Simulation summary

| formula | system | theory | remark | ¹⁷O quadrupole coupling constant (C_Q) [MHz] |
|---|---|---|---|---|
| amorphous Ga-Zn oxide (Ga:Zn = 5:1) | O atom (bonded to 3 Ga; 2.35 Å from the defect) at interstitial H (charge -1; as a hydroxyl; nearest metals Ga at 2.4 Å, Ga at 2.5 Å, Ga at 2.6 Å, Ga at 3.1 Å and Ga at 3.2 Å) | HSE06 on r2SCAN geometries | such values missed their lab check; a learned potential made the glass; metals trap two of the electrons; includes a lasting rearrangement of the glass | 6.00 |
| amorphous oxide with a metal composition of In:Ga:Zn = 3:2:1 | O atom (bonded to 4 In; to 3 In without the defect; 2.92 Å from the defect) at an O vacancy (charge +2; the missing O was bonded to 2 In, 1 Ga and 1 Zn; nearest metals Ga at 2.0 Å, In at 2.1 Å, Zn at 2.2 Å, In at 2.2 Å and In at 3.4 Å) | HSE06 on r2SCAN geometries | such values missed their lab check; a learned potential made the glass | -3.69 |